TiPtS2Te2 [P1]; r2SCAN+rVV10; density of states N(E) averaged over approximately EF ± 0.4 eV: 0.231 states/eV per atom
La3Pt2Zn4 [No. 12]; vdW-DF-cx; density of states N(E) averaged over approximately EF ± 0.4 eV: 0.731 states/eV per atom
Mn2FeCoN4 [I-4], Cd substituting for Co, 1 in 4; r2SCAN-L; density of states N(E) averaged over approximately EF ± 0.4 eV: 0.704 states/eV per atom
Nb2W2MoC5 [P3m1]; DFT-PBEsol; density of states N(E) averaged over approximately EF ± 0.4 eV: 0.421 states/eV per atom
Pb2CdSnTe4 [P4mm], Bi substituting for Te (next to 1 Cd, 1 Pb and 4 Sn), 1 in 16; DFT-PBEsol; density of states N(E) averaged over approximately EF ± 0.4 eV: 0.235 states/eV per atom
VPd9Sn2 [P4/mmm], Si substituting for Sn, 1 in 4; DFT (LDA); density of states N(E) averaged over approximately EF ± 0.4 eV: 0.600 states/eV per atom; electron spin polarization in an energy window around EF: 40.74 %; largest on-site spin moment: 1.101 μB
La2Pt5Zn5 [No. 47], Ag substituting for Pt (Ag_Pt) (next to 6 Zn), on 1 of 10 sublattice sites; r2SCAN+rVV10; density of states N(E) averaged over approximately EF ± 0.4 eV: 0.455 states/eV per atom
HfTiSi [No. 62], neutral Si vacancy defect (Vac_Si), supercell size: 24 atoms; DFT (LDA); density of states N(E) averaged over approximately EF ± 0.4 eV: 1.029 states/eV per atom